With r²SCAN molecular dynamics, we obtain for the Te PKA in Sb2Te3 (tetradymite structure, PKA bonded to 3 Sb, 140-atom supercell at 0 K, r2SCAN+rVV10 lattice, recoil about 3° off a bond axis, pointing toward that neighbour, 3° from the nearest bond direction, 53° from the c axis, impact parameter 0.2 Å with the Sb atom 3.0 Å ahead) (remark: not checked against measurements; may depend on the cell's size, as an interstitial ended nearer an image of its vacancy; a replacement chain ran right across the periodic cell, so a large crystal's damage may differ; from the kinematics of one head-on collision with a free atom) a minimum incident Xe ion energy to transfer the threshold displacement energy (any surviving defect) of 34.2 eV and a knock-on threshold Eth (incident electron energy, any stable defect) of 1000 keV.